DFT results

compound & symmetry & method & result & measured \\
\hline
Mg4NiSb & Immm & r²SCAN & principal component of the electric field gradient at the nickel site 2.95 ×10²¹ V/m²; EFG asymmetry parameter η at the Ni site 0.19; Ni NQCC (absolute value) 11.5 MHz; highest-frequency Ni NQR line 5.81 MHz; principal component of the electric field gradient at the antimony site 12.7 ×10²¹ V/m²; EFG asymmetry parameter η at the Sb site 0.51 & - \\
MgRh3In2 & P-3m1, #164 & r²SCAN & Re(ε) at 633 nm -0.46; imaginary part of the relative permittivity at 633 nm 20 & - \\
Pt7Ge2Sb & I4/mmm, #139 & r²SCAN & calculated band gap 0.00 eV & - \\
argyrodite Cu7PS6 & P213, #198 & r²SCAN & electron effective mass mn* (density of states) 0.63 m_e; effective DOS Nc (T = 300 K) 1.2e+19 cm⁻³; energy difference between the first and second conduction bands 0.68 eV; mh 5.1 m_e; hole DOS effective mass 9.9 m_e; valence band effective density of states Nv at 300 K 7.8e+20 cm⁻³ & - \\
TaNb2In & P4/mmm, #123 & r²SCAN & principal component of the electric field gradient at the tantalum site -8.33 ×10²¹ V/m²; EFG asymmetry parameter η at the Ta site 0.00; Ta NQCC (absolute value) 639 MHz; highest-frequency Ta NQR line 137 MHz; principal component of the electric field gradient at the niobium site -8.15 ×10²¹ V/m²; EFG asymmetry parameter η at the Nb site 0.54 & - \\
CsWCl6 & C2/c, #15 & r2SCAN+U+rVV10 & modulus of rigidity 8.2 GPa; modulus of elasticity in tension 20.7 GPa; Poisson ratio 0.27; density 3.95 g/cm3; inverse volume compressibility 14.7 GPa; universal anisotropic index 0.33 & density 3.82 g/cm³ (single crystal) \\
Y3NTe3 & P21/c, #14 & r2SCAN+rVV10 & E_form -1.79 eV/atom & - \\
Ca3Rh3Zn & Cmcm, #63 & r²SCAN & mean atomic volume 20.9 Å³/atom & - \\